Computed values

compound & system & functional & remark & energy of adsorption (negative = exothermic) [eV] \\
\hline
Rh(EtCp)(cod) adsorbed on Rh(211) precovered with 11.2 H per nm² & 1.78 nm² cell, cod: 1,5-cyclooctadiene & RPBE//rev-vdW-DF2 & the same calculation in rev-vdW-DF2 missed its lab check on clean surfaces; an adsorbate's ring lies on the surface, and has nearly left its metal & 1.08 \\
CH4 on the (100) surface of iridium & - & r2SCAN+rVV10//rev-vdW-DF2 & the same calculation in rev-vdW-DF2 missed its lab check & -0.20 \\